| formula | symmetry | case | functional | remark | mean density of states in a window of roughly ±0.2 eV centred on E$_{F}$ [states/eV per atom] |
|---|---|---|---|---|---|
| intermetallic BaMgAg | Pnma | (001) facet, 17.9 Å slab | rev-vdW-DF2 | doubtful | 0.694 |